DFT results

the intermediate in the aqueous cleavage of the Ga-Sb bond of Ga(OH)2(H2O)-SbH2 (a cluster model of GaSb) by acid hydrolysis with H3O⁺, 3 further explicit waters, etchant at 1 mol/L, hydrolysis; at this point: with the bond whole and no new group other than water on the metal / B3LYP-D4/C-PCM / internuclear distance of the scissile Ga–Sb bond to the leaving group 2.660 Å
second intermediate in Ga–Sb bond cleavage of Ga(OH)2(H2O)-SbH2 (GaSb cluster model) by H3PO4 in water, 3 further explicit waters, etchant at 1 mol/L, a path on which the metal first binds the new group; at this point: with the bond whole and a new group other than water on the metal / B3LYP-D4/C-PCM / internuclear distance of the scissile Ga–Sb bond to the leaving group 2.659 Å